DFT results

When RuCoCu2Al6 (P3m1) is calculated with LDA, the calculated bandgap energy is 0.0 eV.

When TiMnFePt (F-43m) ((001) biaxial strain, ε = +1.5%) is calculated with rVV10, the magnetic moment per atom is 1.2 μ_B/atom.

We ran HISS on Ti3Sn (Pm-3m) (+3.38% [110]/[001] shear strain) and found that its calculated bandgap energy is 0.0 eV.

We ran SOGGA on FeSeO (P2_1/c) (under 15 GPa pressure) and found that its calculated bandgap energy is 0.4 eV.

We ran r2SCAN+rVV10 on LaFe4Al8 (I4/mmm) (-0.75% biaxial strain in the (001) plane) (remark: doubtful) and found that its atomic volume is 15 Å³ per atom.

We ran rVV10 on Si2H8N2 (P21/c) (remark: doubtful) and found that its direction-averaged hole mass m_h (harmonic mean) is 2.791 m_e.

We ran r²SCAN on Mg2Cd2S3Se (C2) and found that its atomic volume is 25 Å³ per atom.

When CGeSi3 (C2/m) (under 8 GPa pressure) is calculated with PBEsol, the calculated bandgap energy is 0.0 eV.

We ran PBEsol on MgCd4O5 (I4/m) (+1% uniaxial strain along [100]) and found that its calculated bandgap energy is 0.0 eV.

When Ba3Co2O6 (I4/mmm) is calculated with PBEsol+DMFT, the largest screened d-shell local moment in the paramagnetic phase is 3.663 μB and the maximum equal-time d-shell moment is 3.703 μB.

We ran PBEsol on CsTcF6 (R-3m) (remark: doubtful: two programs disagree under PBEsol) and found that its atomic volume is 18 Å³ per atom.

We ran HSE06+D3(BJ) on C14H10N2 (P2_1/c) and found that its calculated direct band gap is 3.374 eV.

When Na2ZrSeO6 (R-3) ((0001) biaxial strain, ε = +2%) is calculated with HSE06, the atomic volume is 11 Å³ per atom.

We ran PET-OMat-S+D3(BJ) (machine-learned potential) on Sr2SI2 (P-3m1) and found that its minimum optical phonon frequency ω_min at the Γ point (imaginary modes negative) is 46.69 cm^-1.

We ran PBEsol on Ni5In2 (Cccm) and found that its Debye temperature Θ_D from the average sound velocity is 362.1 K.

We ran r²SCAN on YIrGe2 (Cmcm) and found that its ΔE_f is -0.8 eV/atom.

We ran SevenNet-0 (machine-learned potential) on RbDyO2 (R-3m) and found that its ΔE_f is -2.7 eV/atom.

We ran SevenNet-0 (machine-learned potential) on Tl2Cu2SnSe4 (C2/m) and found that its ΔE_f is -0.3 eV/atom.

We ran LDA on ZrSnSe2Te2 (P2/m) (remark: doubtful: it includes the strain energy of another functional's geometry) and found that its ΔE_f is -0.6 eV/atom.

We ran rev-vdW-DF2 on ZrSe2 (R-3m) (in the ZrS2 lattice) and found that its mean density of states in a window of roughly ±0.2 eV centred on E_F is 0.145 states/eV per atom.

When PdAgBr6 (C2/m) (+1.5% biaxial strain in the (001) plane, other dimensions held) is calculated with r2SCAN+D3(BJ), the mean nearest-neighbour (NN) spacing is 2.514 Å, the d_min(Pd–first shell) is 2.493 Å and the maximum first-shell bond length around palladium is 2.513 Å.

When CoPd3 (R-3m) (under 5 GPa pressure) is calculated with PBEsol+DMFT, the calculated bandgap energy is 0.0 eV.

When Rh4CoSi2 (R-3m) (120° spin-spiral state) is calculated with HSE06, the largest atomic spin magnetic moment is 2.223 μB.

We ran GLLB-SC on AgHF2 (P6_3/mmc) ((0001) biaxial strain, ε = +2.4%) and found that its calculated bandgap energy is 4.8 eV.

When PtAg2Au2 (Cm) (in the PtCd2Ag2 lattice) is calculated with r²SCAN, the mean density of states in a window of roughly ±0.2 eV centred on E_F is 0.295 states/eV per atom.

We ran PBEsol on Cu2HgTiS4 (I-42m) and found that its atomic volume is 20 Å³ per atom.

We ran r2SCAN+rVV10 on HfPdCo (I4mm) and found that its mean density of states in a window of roughly ±0.2 eV centred on E_F is 0.589 states/eV per atom, its mean Fermi speed is 3.131 10⁵ m/s, its DOS spin polarization near E_F is -13.73 % and its largest atomic spin magnetic moment is 1.594 μB.

When Au2InBi (P4/mmm) (ε_[100] = -2.25%, uniaxial) is calculated with r²SCAN, the c-axis lattice parameter is 5.811 Å, the D_calc is 12.19 g/cm3, the mean nearest-neighbour (NN) spacing is 2.901 Å, the d_min(Au–first shell) is 2.901 Å, the maximum first-shell bond length around gold is 2.905 Å and the mean ε_trans is 1.119 %.

We ran PBEsol on LuVO3 perovskite (under 15 GPa pressure) and found that its magnetic moment per atom is 0.4 μ_B/atom.

We ran PET-OMat-S (machine-learned potential) on Zr3TaGe2 (P-3m1) and found that its minimum optical phonon frequency ω_min at the Γ point (imaginary modes negative) is 100.3 cm^-1.

When Ti3Ru (P4/mmm) is calculated with r²SCAN, the D_calc is 6.422 g/cm3, the mean nearest-neighbour (NN) spacing is 2.696 Å, the a-axis lattice constant is 3.067 Å, the c-axis lattice parameter is 6.724 Å and the smallest separation between any ruthenium atom and another atom is 2.645 Å.

When GaAl4As5 (I-4m2) is calculated with DSH, the calculated bandgap energy is 2.3 eV.